When AlN (ε_[11-20] = +0.75%, uniaxial) is calculated with MEAM (force field), the E_strained − E_unstrained is 0.327 meV per atom and the stress along the uniaxial loading direction (positive for tension) is 1.315 GPa. We ran PBEsol on ordered AcZn0.5Hg0.5 (space group Fm-3m, cubic) and found that its ν (Hill average) is 0.305, its polycrystalline longitudinal sound velocity is 2.817 km/s, its aggregate shear-wave velocity VS is 1.492 km/s and its Debye temperature derived from elastic moduli is 159.9 K. We ran PBE+D3(BJ) on ZrPtS4 (space group P2/m, monoclinic) (-3% equibiaxial strain in (100), other strain components zero) and found that its mean nearest-neighbour (NN) spacing is 2.438 Å, its minimum distance from S to its nearest neighbors is 2.406 Å and its maximum distance from S to its first-shell neighbors is 2.529 Å. When Sc4Te3 (space group R-3m, rhombohedral) is calculated with PBEsol, the ρ_calc is 5.336 g/cm^3, the mean nearest-neighbour (NN) spacing is 2.877 Å, the unit-cell edge length a is 3.934 Å and the unit-cell edge length c is 39.19 Å. We ran r2SCAN on WVC2 (space group Pmm2, orthorhombic) ([001]–[100] shear strain: +1.2%) and found that its mean nearest-neighbour (NN) spacing is 2.139 Å, its minimum distance from W to its nearest neighbors is 2.158 Å and its maximum distance from W to its first-shell neighbors is 2.181 Å. We ran r2SCAN on a 2D form of ordered MoSe0.5Te1.5 (remark: doubtful) and found that its IP is 4.92 eV. When NiAs-type CrSb is calculated with PBEsol, the unit-cell edge length a is 3.945 Å, the unit-cell edge length c is 5.733 Å, the ρ_calc is 7.469 g/cm^3, the mean nearest-neighbour (NN) spacing is 2.691 Å and the minimum pair distance r_min around Cr sites is 2.691 Å. Experimentally, it has a = 4.11, c = 5.47 Å (NiAs type) and a density of 7.11 g/cm³. When ordered PbHf0.5Ti0.5O3 (space group Pmm2, orthorhombic) is calculated with LDA, the theoretical band-gap energy is 2.28 eV.